PBEsol + Boltzmann transport with a constant relaxation time run on Al₃Ir (P6₃/mmc), r2SCAN structure (remark: the same calculation in r2SCAN missed its lab check on Hall coefficients for a constant mean free path; a component's sign depends on the scattering that is assumed) finished: ordinary weak-field Hall coefficient at 295 K (negative if electron-like) (field along a) = 7.33 ×10⁻¹⁰ m³/C, ordinary weak-field Hall coefficient at 295 K (negative if electron-like) (field along c) = 17.4 ×10⁻¹⁰ m³/C, ordinary weak-field Hall coefficient at 295 K (negative if electron-like) (averaged over directions) = 10.7 ×10⁻¹⁰ m³/C